First-principles data

| Formula | Space group | Case | Functional | Result |
|---|---|---|---|---|
| Fr2ZnF5 | P4/mmm | +2% [110] uniaxial strain, lateral dimensions fixed | r²SCAN | softest optical mode frequency at q = 0 (negative if unstable) 41.68 1/cm |
| MgZnGe2P4 | I-4 | - | r²SCAN | softest optical mode frequency at q = 0 (negative if unstable) 102.7 1/cm; mean clamped-ion dielectric constant 9.541; directionally averaged long-wavelength refractive index 3.089 |
| AgZnVO4 | I-4 | +1.6% biaxial strain in the (100) plane | GGA-PBEsol | softest optical mode frequency at q = 0 (negative if unstable) 56.44 1/cm |
| CsMg4Sb3 | P4/mmm | at 2 GPa | BLYP | softest optical mode frequency at q = 0 (negative if unstable) 42.05 1/cm |
| SrGa2Bi | P4/mmm | - | vdW-DF3-opt1 | softest optical mode frequency at q = 0 (negative if unstable) -49.26 1/cm |
| SrPtWO6 | P312 | - | GGA-PBEsol | softest optical mode frequency at q = 0 (negative if unstable) 95.69 1/cm; mean clamped-ion dielectric constant 5.232; directionally averaged long-wavelength refractive index 2.287; birefringence Δn (n_e − n_o) -0.615 |
| Sn2Ge2S3Se | Cm | biaxial ε_∥ = +2%, (001) plane | GGA-PBEsol | softest optical mode frequency at q = 0 (negative if unstable) 52.39 1/cm |
| TiNiCuAl | F-43m | at 8 GPa | BEEF-vdW | softest optical mode frequency at q = 0 (negative if unstable) 155.5 1/cm |
| chalcopyrite AgFeSe2 | I-42d | - | r²SCAN | softest optical mode frequency at q = 0 (negative if unstable) 30.25 1/cm |
| CdTiSeO6 | P312 | - | GGA-PBEsol | softest optical mode frequency at q = 0 (negative if unstable) 62.31 1/cm |
| NaZnAsO4 | I-4 | - | r2SCAN+D4 | softest optical mode frequency at q = 0 (negative if unstable) 110.8 1/cm; mean clamped-ion dielectric constant 2.791; directionally averaged long-wavelength refractive index 1.671; birefringence Δn (n_e − n_o) 0.009 |
| FeMn3B2 | Fmm2 | biaxial ε_∥ = +2%, (001) plane | HSE | softest optical mode frequency at q = 0 (negative if unstable) 138.2 1/cm |